DFT results

At the RPBE//r²SCAN+rVV10 level, the etch step (*O)SiF3 + HF(g) → *OH + SiF4(g) (HF breaking the last Si-O back bond; once the site has reacted with 2 HF) on amorphous SiO₂ surface with an OH density of 4.1 nm⁻² (one Si at the site coordinated before the step to F at 1.56, 1.57 and 1.57 Å and O at 1.60 Å, 1.45 nm² simulation cell) (remark: not checked against measurements; one patch of a glass that a learned potential made; one site of one small amorphous model; the surface is metastable, as it has a lower form) shows an adsorption energy of the reactant in the initial state, negative when bound of -0.26 eV, a ΔE_rxn (separated reactants → separated products) of -0.34 eV, a ΔE_rxn (separated reactants → separated products, most favourable site found) of -0.47 eV and a ΔE from separated reactants to adsorbed products, prior to desorption of -0.30 eV.